DFT results

At the r2SCAN+rVV10 level, Co1 Ni1 O3 [R3] shows a density of 6.40 g cm⁻³, an energy relative to the most stable decomposition products of -5 meV per atom and a cohesive energy of 4.95 eV/atom. At the PBE level, Co1 Li1 Mn1 O4 [Imma] shows a cell volume per atom of 9.5 Å³ per atom.